Computed values

At the r2SCAN level, the (111) face of cubic PdVTi2 [Fm-3m] shows a surface energy γ of 2.1 J/m^2.
According to r2SCAN, the (010) face of monoclinic TaLaCa2O6 [Pc] has a surface energy γ of 1.1 J/m^2.